| compound | system | method | remark | result |
|---|---|---|---|---|
| amorphous Al2O3 with 7.2 F per nm² | surface Al atom (bonded to F and 3 O; 1.6 Å below the adsorbate-free surface's top heavy atom) beside intact adsorbed HF, coverage 0.90 per nm² | r2SCAN ΔSCF on r2SCAN+rVV10 geometries | its lab check passed, but had no case like this; one small patch, and a learned potential made the glass; the surface is metastable, as it has a lower form; its calibration, in a metal, may not carry over; at best metastable, as a reacted form is lower; a bond of the surface opens | BE(Al 2p3/2) relative to E_vac of the surface prior to adsorption (single-line experimental calibration) 81.05 eV |
| bare NiAl(110) | surface Al atom (bonded to 6 Ni and 4 Al, and to F of the adsorbate; 0.1 Å above the adsorbate-free surface's top heavy atom) beside intact adsorbed TiF4, coverage 1.08 per nm² | PBEsol ΔSCF on r2SCAN+rVV10 geometries | its lab check passed, but had no case like this; its calibration, in a metal, may not carry over | Al 2p3/2 binding energy (referenced to the Fermi level, calibrated to one measured line) 73.00 eV |
| clean RuAl(110) | surface Al atom (bonded to 6 Ru and 4 Al, and to Al of the adsorbate; 0.1 Å below the adsorbate-free surface's top heavy atom) beside intact adsorbed Al(NMe2)3, coverage = 1.00/nm2 | PBEsol ΔSCF on r2SCAN+rVV10 geometries | its lab check passed, but had no case like this; its calibration, in a metal, may not carry over | Al 2p3/2 binding energy (referenced to the Fermi level, calibrated to one measured line) 71.86 eV |
| amorphous SiO2 with 4.1 OH per nm² | Al atom (in CH3Al; bonded to C, and to 2 O of the surface) of the adsorbed product of the step O-H* + O-AlMe2* → (O)2AlMe* + CH4 (earlier: AlMe3 monomer binds at O-H and loses Me as CH4), coverage 0.69 per nm² | HSE06 ΔSCF on r2SCAN+rVV10 geometries | its lab check passed, but had no case like this; one small patch, and a learned potential made the glass; the surface is metastable, as it has a lower form; its calibration, in a metal, may not carry over; the product may have lower forms | BE(Al 2p3/2) relative to E_vac of the surface prior to adsorption (single-line experimental calibration) 80.77 eV |
| bare Al(111) surface | surface Al atom (bonded to 2 Al, and to 2 O and Cl of the adsorbate; 1.2 Å above the adsorbate-free surface's top heavy atom) beside reacted MoO2Cl2 (split into ClMo (on Al), 2 × O (on Al) and Cl (on Al)), coverage = 0.91/nm2 | PBEsol ΔSCF on r2SCAN+rVV10 geometries | its lab check passed, but had no case like this; other products may be lower | Al 2p3/2 binding energy (referenced to the Fermi level, calibrated to one measured line) 73.76 eV; ΔBE(Al 2p3/2) vs. the substrate peak 1.11 eV |
| OH/H-terminated Si(100)-(2×1) (one of each per dimer, all OH on the same side of the dimer row) | Al atom (bonded to H and 2 C, and to O of the surface) of intact adsorbed AlHMe2, coverage = 0.85/nm2 | r2SCAN ΔSCF on r2SCAN+rVV10 geometries | its lab check passed, but had no case like this; its calibration, in a metal, may not carry over | BE(Al 2p3/2) relative to E_vac of the surface prior to adsorption (single-line experimental calibration) 77.13 eV |
| bare NiSi(010), in the setting Pnma, whose b is the shortest axis | Al atom (in C3H10AlN; bonded to H and N, and to Ni and Si of the surface) of reacted AlH3(NMe3) (split into C3H11AlN (on Ni and Si) and H (on Si)), coverage 0.89 per nm² | r2SCAN ΔSCF on r2SCAN+rVV10 geometries | its lab check passed, but had no case like this; the thin slab distorts; the surface is metastable, as it has a lower form; its calibration, in a metal, may not carry over; other products may be lower | Al 2p3/2 binding energy (referenced to the Fermi level, calibrated to one measured line) 73.60 eV |
| clean AlN(10-10) | surface Al atom (bonded to 3 N, and to N of the adsorbate; level with the adsorbate-free surface's top heavy atom) beside intact adsorbed NH3, coverage = 1.08/nm2 | PBEsol ΔSCF on r2SCAN+rVV10 geometries | its lab check passed, but had no case like this; its calibration, in a metal, may not carry over | BE(Al 2p3/2) relative to E_vac of the surface prior to adsorption (single-line experimental calibration) 77.88 eV |
| HfO2(-111) (monoclinic, fluorinated, F coverage 18.3 nm⁻²) | Al atom (in CH3Al; bonded to C, and to 3 F of the surface) of reacted AlMe3 (split into CH3Al (on F) and C2H6 (with no bond to the surface)), coverage = 0.76/nm2 | HSE06 ΔSCF on r2SCAN+rVV10 geometries | its lab check passed, but had no case like this; the surface is metastable, as it has a lower form; its calibration, in a metal, may not carry over; other products may be lower | BE(Al 2p3/2) relative to E_vac of the surface prior to adsorption (single-line experimental calibration) 82.57 eV |